Calculated properties

Al4Zr2C5 (space group C2/m), Sc substituting for Zr, 1 in 6 / PET-OMat-S (machine-learned potential) / substitution energy 0.59 eV
monoclinic Cu2SiS3, vanadium incorporated on the Si sublattice, substituted fraction x = 1/6 / r2SCAN / substitution energy -0.91 eV
AgNCO (space group P2_1/m), As incorporated on the Ag sublattice, substituted fraction x = 1/8 / HSE06 (remark: doubtful: it includes the strain energy of another functional's geometry) / substitution energy 1.93 eV
Nb2W2S5Se3 (space group P1), P incorporated on the Se sublattice (site 1 of 3), substituted fraction x = 1/6 / r2SCAN+rVV10 / substitution energy 1.42 eV